Simulation summary

Ti5Si3 (P6_3/mcm), spin-orbit: if heavy | r2SCAN with the coupling to phonons | Sommerfeld coefficient γ in r2SCAN, with any correction for spin-orbit coupling: 10.85 mJ/(mol K²)
Hf13Zr4C8 (P3m1) | DFT-r2SCAN | net magnetic moment: 0.0 μB per atom
(201)-oriented Sc4SnS8 surface (C2/m) | DFT-r2SCAN | surface energy: 0.3 J/m²
LiPt4InBi3 (P-6m2) | r2SCAN, intrinsic part, bands filled at 300 K | spin Hall conductivity in r2SCAN: 41 ħ/e S/cm | spin Hall conductivity in r2SCAN with the spin along its own flow: 339 ħ/e S/cm